DFT results

Q: What does DFT-PBE give for CrO12TeW2 (space group #6)?
A: The mean distance from W to its 5 nearest neighbours is 1.886 Å and the mean distance from Te to its 5 nearest neighbours is 1.921 Å.